Calculated properties

DLPNO-CCSD(T)/CBS//B3LYP-D4 plus ωB97M-V/SMD solvation gives the aqueous oxidation of the Si-H bond of Si(CH3)3-H (a cluster model of hydrogen-rich SiC or SiCO) by HO2⁻ (3 further explicit waters, etchant at 1 mol/L, multistep oxidation) (remark: this method missed its lab check) a ΔG of the reactant complex vs. separated reactants (25 °C) of 18.7 kJ/mol, a ΔG‡(TS1) vs. separated reactants (Si–O formation + H transfer, 25 °C) of 108.0 kJ/mol, a Gibbs free energy of the first intermediate (adduct) relative to the separated reactants at 25 °C of 94.3 kJ/mol, a ΔG_TS2 relative to the free reactants (Si-H breaking, T = 25 °C) of 105.7 kJ/mol, a relative Gibbs energy ΔG of INT2 (bond cleaved, incoming group bound to the central atom, 25 °C, separated reactants as zero) of 46.1 kJ/mol and a TS3 Gibbs energy relative to the separated reactants at 25 °C (H-O formation, O-O rupture) of 108.0 kJ/mol.
ωB97M-V/SMD//B3LYP-D4 gives Si-O bond breaking by HF(aq) in SiO2 modeled as a Si(OH)F2-OSiH3 cluster (no further explicit waters, etchant at 1 mol/L, associative path) (remark: this method missed its lab check) a ΔG of the reactant complex vs. separated reactants (25 °C) of 9.9 kJ/mol, a ΔG‡(TS1) vs. separated reactants (Si–F formation + H transfer, 25 °C) of 94.9 kJ/mol, a Gibbs free energy of the first intermediate (adduct) relative to the separated reactants at 25 °C of 1.9 kJ/mol, a TS2 free energy referenced to the free reactants (H-transfer step, T = 25 °C) of 92.7 kJ/mol, a Gibbs free energy change from the separated reactants to the second intermediate, an adduct, at 25 °C of 17.5 kJ/mol and a ΔG(separated reactants → product complex) at 25 °C of 1.8 kJ/mol.
r2SCAN-D4/SMD//B3LYP-D4 predicts that the Si-N cleavage reaction in silicon nitride wet etching by aqueous HF2⁻ (model cluster Si(OH)3-NH2) (1 further explicit water, etchant at 1 mol/L, associative path) (remark: this method missed its lab check; with so few waters the separated reactants lie too high, so the etchant seems too reactive) has a ΔG of the reactant complex vs. separated reactants (25 °C) of -0.3 kJ/mol, a ΔG‡(TS1) vs. separated reactants (Si–F formation + H transfer, 25 °C) of 44.3 kJ/mol, a Gibbs free energy of the first intermediate (adduct) relative to the separated reactants at 25 °C of 18.0 kJ/mol, a relative Gibbs energy of TS2 (2 H transfers, 25 °C, separated reactants = 0) of 26.4 kJ/mol, a Gibbs free energy change from the separated reactants to the second intermediate, an adduct, at 25 °C of -24.9 kJ/mol and a free energy at 25 °C of the third activated complex (cleavage of the Si-N bond) with the separated reactants taken as zero of -14.7 kJ/mol.
ωB97M-V/C-PCM//B3LYP-D4 gives Ge–Ge scission by F⁻ in aqueous media (germanium modeled as the Ge(GeH3)(OH)2–GeH3 cluster) (4 further explicit waters, etchant at 1 mol/L, associative path) (remark: this method missed its lab check) a ΔG of the reactant complex vs. separated reactants (25 °C) of 16.5 kJ/mol, a ΔG‡(TS1) vs. separated reactants (Ge–F formation, 25 °C) of 35.4 kJ/mol, a Gibbs free energy of the first intermediate (adduct) relative to the separated reactants at 25 °C of 22.6 kJ/mol, a ΔG(TS2, Ge–Ge cleavage) vs. separated reactants at 25 °C of 87.4 kJ/mol, a relative Gibbs energy ΔG of INT2 (bond cleaved, incoming group bound to the central atom, 25 °C, separated reactants as zero) of 83.9 kJ/mol and a TS3 free energy referenced to the free reactants (H transfer, 25 °C) of 95.1 kJ/mol.
DLPNO-CCSD(T)/CBS//B3LYP-D4 plus ωB97M-V/SMD solvation predicts that the hydrolytic cleavage of the Si–O bond in aqueous Si(OH)3-OH (1 further explicit water, in pure water, associative path) (remark: this method missed its lab check) has a ΔG of the reactant complex vs. separated reactants (25 °C) of 13.5 kJ/mol, a ΔG‡(TS1) vs. separated reactants (Si–O formation, 25 °C) of 69.1 kJ/mol, a ΔG of the adduct intermediate with respect to the separate reactants at 25 °C of 64.6 kJ/mol, a free energy of the second transition state (Si–O bond breaking and 2 hydrogen transfers) with respect to the isolated reactants at 25 °C of 115.0 kJ/mol and a ΔG(separated reactants → product complex) at 25 °C of 13.7 kJ/mol.
LC-ωPBE-D3(BJ)/SMD//B3LYP-D4 gives the aqueous cleavage of the Si-Si bond of Si(SiH3)3-SiH3 (a cluster model of silicon) by HF2⁻ with NH4⁺ (3 further explicit waters, etchant at 1 mol/L, its parts already together, direct path with no adduct) (remark: this method missed its lab check) a ΔG of the reactant complex vs. separated reactants (25 °C) of 28.8 kJ/mol, a relative free energy of the transition state with respect to the separated reactants, Si-F forms, Si-Si breaks and H transfers, 25 °C of 153.3 kJ/mol and a ΔG(separated reactants → product complex) at 25 °C of -12.3 kJ/mol.
LC-ωPBE-D3(BJ)/SMD//B3LYP-D4 predicts that Ga-O bond breaking by H3PO4(aq) in Ga2O3 modeled as a Ga(OH)F(H2O)-OGa(OH)2(H2O) cluster (3 further explicit waters, etchant at 1 mol/L, a path on which the metal first binds the new group) (remark: this method missed its lab check; includes the metal's uptake of water; the metal may hold too few waters; forms with a further bridge, which can be much lower, were left out) has a ΔG of the reactant complex vs. separated reactants (25 °C) of -47.0 kJ/mol, a ΔG‡(TS1) vs. separated reactants (Ga–O formation, 25 °C) of -12.1 kJ/mol, a G_rel of the intermediate after coordination of a new non-water ligand to the metal and before bond cleavage (25 °C, reference: separated reactants) of -61.5 kJ/mol, a ΔG_TS2 relative to the free reactants (Ga-O breaking, T = 25 °C) of -8.1 kJ/mol and a ΔG(separated reactants → product complex) at 25 °C of -51.4 kJ/mol.
DLPNO-CCSD(T)/CBS//B3LYP-D4 plus ωB97M-V/SMD solvation gives the aqueous oxidation of the Si-Si bond of SiH(OH)-SiH2 in the ring SiH(OH)(SiH2)3 (a cluster model of amorphous silicon) by H2O2 (3 further explicit waters, etchant at 1 mol/L, multistep oxidation) (remark: this method missed its lab check) a ΔG of the reactant complex vs. separated reactants (25 °C) of 28.6 kJ/mol, a ΔG of the adduct intermediate with respect to the separate reactants at 25 °C of 70.4 kJ/mol, a Gibbs free energy of TS2 (Si–O bond formation, Si–Si and O–O bond cleavage, 4 H transfers) relative to the separated reactants at 25 °C of 84.2 kJ/mol and a ΔG(separated reactants → product complex) at 25 °C of -539.7 kJ/mol.